With r2SCAN+rVV10, we obtain for initially bare rutile TiO2(110), after replacing 3.5 O per nm² by S (1.15 nm² cell) (remark: sensitive to the slab's thickness) an E_HOMO of the slab's top half (vs. vacuum level) of -6.92 eV and a local LUMO energy in the slab's upper half (vacuum level as zero) of -5.53 eV. Calculations on 4H-SiC(000-1), with one H on each top C atom, after adsorbing 6.1 HCl per nm² (0.98 nm² cell) with r2SCAN+rVV10 (remark: a rebuilt layer, which a real surface needn't reach; on the hexagonally stacked one of this polytype's two terraces; this method missed its lab check on level shifts) yield an E_HOMO of the slab's top half (vs. vacuum level) of -5.56 eV and a local LUMO energy in the slab's upper half (vacuum level as zero) of -2.63 eV. Calculations on initially bare rutile SnO2(110), after replacing 2.3 O per nm² by S (1.29 nm² cell) with HSE06//r2SCAN+rVV10 (remark: sensitive to the slab's thickness) yield an E_HOMO of the slab's top half (vs. vacuum level) of -7.65 eV and a local LUMO energy in the slab's upper half (vacuum level as zero) of -6.26 eV. With r2SCAN+rVV10, we obtain for AlN(10-10) with NH₂ singly capping each uppermost Al and H singly capping each uppermost N, 1.1 NH₂ per nm² of which are substituted by Br (0.93 nm² cell) an E_HOMO of the slab's top half (vs. vacuum level) of -5.61 eV and a local LUMO energy in the slab's upper half (vacuum level as zero) of -1.26 eV. Calculations on hydroxylated monoclinic ZrO2(001), with 7.5 bridging OH per nm², after replacing 5.6 OH per nm² by Br (1.07 nm² cell) with r2SCAN+rVV10 yield an E_HOMO of the slab's top half (vs. vacuum level) of -7.21 eV and a local LUMO energy in the slab's upper half (vacuum level as zero) of -4.30 eV.